Calculated properties

According to PW91, L12 Ag3In has a mean magnitude of the group velocity on the Fermi surface of 11.83 10⁵ m/s. According to PBE, NiCu2 (Immm, No. 71) has a mean magnitude of the group velocity on the Fermi surface of 4.807 10⁵ m/s. According to PBE, L12-ordered CuAu3 has a mean magnitude of the group velocity on the Fermi surface of 9.629 10⁵ m/s. At the LDA level, TiS (P-6m2, No. 187) shows a mean magnitude of the group velocity on the Fermi surface of 2.179 10⁵ m/s. According to PBEsol, L12 PtCu3 (remark: doubtful) has a mean magnitude of the group velocity on the Fermi surface of 5.901 10⁵ m/s. At the LDA (VWN) level, hcp Mg (P63/mmc, No. 194) (remark: doubtful) shows a mean magnitude of the group velocity on the Fermi surface of 9.387 10⁵ m/s. At the PBE+D3(BJ) level, InBi (P63/mmc, No. 194) (remark: doubtful) shows a mean magnitude of the group velocity on the Fermi surface of 8.166 10⁵ m/s. At the LDA level, TiSTe (P3m1, No. 156) shows a mean magnitude of the group velocity on the Fermi surface of 2.419 10⁵ m/s. At the PW91 level, MoSiC2 (P3m1, No. 156) shows a mean magnitude of the group velocity on the Fermi surface of 3.570 10⁵ m/s. At the PBE level, HgZnBiBr (P3m1, No. 156) (remark: doubtful) shows a mean magnitude of the group velocity on the Fermi surface of 3.420 10⁵ m/s. At the BLYP level, MgRuN2 (R3m, No. 160) shows a mean magnitude of the group velocity on the Fermi surface of 1.804 10⁵ m/s. According to PBEsol, MgW (Cmmm, No. 65) (remark: doubtful) has a mean magnitude of the group velocity on the Fermi surface of 4.366 10⁵ m/s. According to LDA, TiSSe (R3m, No. 160) has a mean magnitude of the group velocity on the Fermi surface of 1.959 10⁵ m/s. At the PBEsol level, AgCuAl2 (P4mm, No. 99) (remark: doubtful) shows a mean magnitude of the group velocity on the Fermi surface of 7.717 10⁵ m/s. At the PBEsol level, L11 NiCu (R-3m, No. 166) shows a mean magnitude of the group velocity on the Fermi surface of 3.496 10⁵ m/s. At the r²SCAN level, LuIn3 (Pm-3m, No. 221) (remark: doubtful) shows a mean magnitude of the group velocity on the Fermi surface of 7.319 10⁵ m/s. At the WC level, MgAg (R-3m, No. 166) (remark: doubtful) shows a mean magnitude of the group velocity on the Fermi surface of 10.72 10⁵ m/s. According to LDA, L12 Fe3Pt (Pm-3m, No. 221) (remark: doubtful) has a mean magnitude of the group velocity on the Fermi surface of 2.720 10⁵ m/s. At the r²SCAN level, hcp Ni (remark: doubtful) shows a mean magnitude of the group velocity on the Fermi surface of 2.418 10⁵ m/s. According to revPBE, L12 Fe3Ni (remark: doubtful) has a mean magnitude of the group velocity on the Fermi surface of 2.591 10⁵ m/s. According to r²SCAN, AuCu3-type YIn3 (Pm-3m, No. 221) (remark: doubtful) has a mean magnitude of the group velocity on the Fermi surface of 6.802 10⁵ m/s. At the WC level, Heusler Ru2TiSn shows a mean magnitude of the group velocity on the Fermi surface of 2.010 10⁵ m/s. At the PBEsol level, Ni2CuZn (Fm-3m) shows a mean magnitude of the group velocity on the Fermi surface of 5.954 10⁵ m/s. At the r2SCAN+rVV10 level, YSn3 (Pm-3m, No. 221) shows a mean magnitude of the group velocity on the Fermi surface of 7.968 10⁵ m/s. According to r²SCAN, YPb3 (Pm-3m, No. 221) has a mean magnitude of the group velocity on the Fermi surface of 6.386 10⁵ m/s. According to rev-vdW-DF2, CuSnO2 (P4mm) has a mean magnitude of the group velocity on the Fermi surface of 3.664 10⁵ m/s. At the r²SCAN level, body-centered cubic Au shows a mean magnitude of the group velocity on the Fermi surface of 14.96 10⁵ m/s. According to r²SCAN, Pd has a mean magnitude of the group velocity on the Fermi surface of 2.977 10⁵ m/s. According to PBEsol, hcp Rh (P63/mmc, No. 194) (remark: doubtful) has a mean magnitude of the group velocity on the Fermi surface of 3.904 10⁵ m/s. At the LDA level, InGaNAs (R3m, No. 160) (remark: doubtful) shows a mean magnitude of the group velocity on the Fermi surface of 3.788 10⁵ m/s. According to PBE+D3(BJ), InP (P4/nmm, No. 129) has a mean magnitude of the group velocity on the Fermi surface of 3.803 10⁵ m/s. At the WC level, L12 Ni3Fe (Pm-3m) (remark: doubtful) shows a mean magnitude of the group velocity on the Fermi surface of 3.216 10⁵ m/s.